First-principles data

- NaLi3PtO4 in P1, Cm order with 38% unlike pairs: WC (remark: doubtful: it includes the strain energy of another functional's geometry) relative energy vs. the Cm ordering with 58% heteroatomic pairs 81.10 meV atom⁻¹